DFT results

r²SCAN gives vanadium (V, which isn't a vacancy) on In's site in bixbyite In2O3 (space group Ia-3) (charge +2, on the In site with 6 O at 2.13 to 2.23 Å, atom: In with 6 O at 2.10 to 2.33 Å, 3.8 Å from the defect) a Bader charge of In (ground state) of 1.93 e and a change in the Bader charge of In (from the perfect crystal) of 0.00 e.
r²SCAN on r²SCAN+rVV10 geometries predicts that a surface In atom (bonded to 4 O, and to C of the adsorbate; 1.1 Å below the adsorbate-free surface's top heavy atom) beside intact adsorbed AlMe3 on clean amorphous InGaZnO$_4$ surface (adsorbate coverage of 0.86 per nm²) (remark: one small patch, and a learned potential made the glass; at best metastable, as a reacted form is lower) has a Bader charge of In (ground state) of 1.81 e and a Bader charge of In (with the core hole, counting its charge) of 2.23 e.